First-principles data

The (001) facet of vulcanite CuTe was studied in r2SCAN+D4, where its work function equals 4.63 eV.
Within r2SCAN meta-GGA, the (023) facet of VNbTa₆P₈ (Cmm2) is found to have a surface energy of 2.42 J/m².